Within DFT-r2SCAN, Fe3Ni2 in Immm is found to have a dNN(Fe–Ni) of 2.48 Å. Within DFT-r2SCAN, Sr3Ga2O6 in No. 139 is found to have an E(VB) − E(VB−1) of 0.08 eV. Ca2ScRh7P3 in No. 119 was studied in DFT-r2SCAN, where its partial DOS of Ca 3d states at EF per eV and Ca atom equals 0.18, its partial DOS of Sc 3d states at EF per eV and Sc atom equals 0.34, its partial DOS of Rh 4d states at EF per eV and Rh atom equals 0.58 and its partial DOS of P 3p states at EF per eV and P atom equals 0.31. Within DFT-HSE06, KCeAgTe3 in P21/m is found to have a calculated E_gap of 0.75 eV. Cs2NaMnO4 in No. 11 was studied in r2SCAN+U, where its magnetisation μ0M equals 0.15 T. Mg4NiPt3 in No. 139 was studied in DFT-r2SCAN, where its spectral reflectance R(λ) at 450 nm equals 62 %, its spectral reflectance R(λ) at 550 nm equals 66 %, its spectral reflectance R(λ) at 633 nm equals 68 % and its spectral reflectance R(λ) at 650 nm equals 68 %. 2H-CaGe2 was studied in DFT-r2SCAN, where its ħω_p (intraband, unscreened) equals 1.51 eV, its smallest eigenvalue of the unscreened plasma frequency tensor equals 1.43 eV, its lowest plasmon frequency equals 14.33 eV, its interband absorption edge equals 0.58 eV, its solar absorptance of an opaque sample equals 57 % and its fraction of daylight transmitted by a 10-nm-thick film equals 24 %. TiNiP2 in No. 129 was studied in DFT-r2SCAN, where its cell volume per atom equals 13.0 A^3/atom.